Computed values

Calculations on SrCl2·6H2O (P321) with r2SCAN+rVV10 and r2SCAN yield a highest electromechanical coupling k² in the thickness-shear mode of 0.0 %, a highest transverse thin-film piezoelectric coefficient e31,f of 0.02 C/m² and a max. energy harvesting FoM of 0.01 GPa. Calculations on BaSr(CO3)2 (C2/c) with r2SCAN yield a mass-specific isochoric heat capacity at 298 K of 0.476 J/g·K. Calculations on BaF5Ni (P212121) with r2SCAN+U yield a Ba RMS displacement per axis at 298 K of 0.096 Å, a Ni RMS displacement per axis at 298 K of 0.084 Å and a F RMS displacement per axis at 298 K of 0.114 Å. Calculations on Ba2Bi2O5 (P4/mmm) with HSE06+SOC yield a thermopower S (undoped, a direction, 300 K) of 6 μV K⁻¹, a thermopower S (undoped, a direction, 600 K) of 14 μV K⁻¹, a thermopower S (undoped, a direction, 900 K) of 18 μV K⁻¹, an undoped c-axis Seebeck coefficient at 300 K of -111 μV K⁻¹, an undoped c-axis Seebeck coefficient at 600 K of -167 μV K⁻¹ and an undoped c-axis Seebeck coefficient at 900 K of -196 μV K⁻¹. Calculations on conduction-band electrons in Ca2MgMoN4 (Pmn21) with r2SCAN+SOC yield a Seebeck coefficient (1e+18 cm⁻³ doping, 300 K) of -645 μV K⁻¹, a Seebeck coefficient (1e+19 cm⁻³ doping, 300 K) of -447 μV K⁻¹, a Seebeck coefficient (1e+20 cm⁻³ doping, 300 K) of -250 μV K⁻¹ and a Seebeck coefficient (1e+21 cm⁻³ doping, 300 K) of -79 μV K⁻¹. Calculations on p-type conduction in tetragonal BaC2 with r2SCAN+SOC yield a Seebeck coefficient (1e+18 cm⁻³ doping, 900 K) of 871 μV K⁻¹, a Seebeck coefficient (1e+19 cm⁻³ doping, 900 K) of 673 μV K⁻¹, a Seebeck coefficient (1e+20 cm⁻³ doping, 900 K) of 474 μV K⁻¹ and a Seebeck coefficient (1e+21 cm⁻³ doping, 900 K) of 273 μV K⁻¹. With r2SCAN, we obtain for O8Sn3Zn2 (P63mc) a powder SHG coefficient of 0.98 pm/V, a d_max for E(2ω) ∥ E(ω) of 1.03 pm/V and a Miller δ of 0.036 pm/V. Calculations on NaO3U (Pnma) (at 300 kelvin) with r2SCAN+U yield a κL,a of 3.7 W/(m·K), a κph ∥ b of 3.9 W/(m·K) and a LTC along the c-axis of 3.8 W/(m·K). Calculations on sarcopside-type Co3O8P2 (at 600 kelvin) with r2SCAN+U yield a cutoff frequency for 50% of the phonon heat transport in 100 nm grains of 72 cm^-1 and a cutoff frequency for 90% of the phonon heat transport in 100 nm grains of 214 cm^-1. With r2SCAN, we obtain for ordered Hf0.5Zr0.5O2 (I41/a) a root-mean-square displacement of hafnium along the c axis at 298 K of 0.069 Å, a u_rms of Hf perpendicular to c at 298 K of 0.067 Å, a root-mean-square displacement of zirconium along the c axis at 298 K of 0.065 Å, a u_rms of Zr perpendicular to c at 298 K of 0.067 Å, a root-mean-square displacement of oxygen along the c axis at 298 K of 0.073 Å and a u_rms of O perpendicular to c at 298 K of 0.088 Å. Calculations on electrons in Cs3ZnH5 (I4/mcm) with HSE06+SOC yield a Seebeck coefficient (1e+18 cm⁻³ doping, 900 K) of -706 μV K⁻¹, a Seebeck coefficient (1e+19 cm⁻³ doping, 900 K) of -508 μV K⁻¹, a Seebeck coefficient (1e+20 cm⁻³ doping, 900 K) of -312 μV K⁻¹ and a Seebeck coefficient (1e+21 cm⁻³ doping, 900 K) of -133 μV K⁻¹. Calculations on Li2NbO6Ta (R3) with r2SCAN (remark: signs depend on the cell's orientation) yield a second-order nonlinear coefficient d33 of -18.9 pm/V, a second-order nonlinear coefficient d31 of -4.41 pm/V, a second-order nonlinear coefficient d11 of 0.45 pm/V and a second-order nonlinear coefficient d22 of -0.04 pm/V.